DFT results

formula  space group  functional  formation energy from the elements [eV/atom]  experimental value
zinc-blende aluminum arsenide  F-43m, #216  r2SCAN+rVV10  -0.61  formation enthalpy -116.3 kJ/mol (zincblende, 300 K)
CuAlSiSe4  I-4  r2SCAN+rVV10  -0.64  -
MgSn3  Pm-3m, #221  PBEsol  -0.07  -
VO(SeO3) (vanadyl selenite)  P21/c, #14  r2SCAN+U  -1.67  -
AcHgTl  P63/mmc, #194  r2SCAN+rVV10  -0.53  -
KTlBr4  Pnna, #52  r2SCANh  -1.12  -
W2Tc3Al  P4/mmm  r2SCAN  -0.27  -
AgHg2BSe4  I-4, #82  r2SCAN+rVV10  -0.16  -
HgCd2Se2S  Cmc21, #36  r2SCAN+rVV10  -0.56  -
brannerite-type zinc metavanadate  C2/m, #12  r2SCAN  -2.34  -
Na3BiO4  P2/c, #13  HSE06  -1.35  formation enthalpy -288 kcal/mol (298 K)
Tb2SeS  I41/amd  r2SCAN  -2.16  -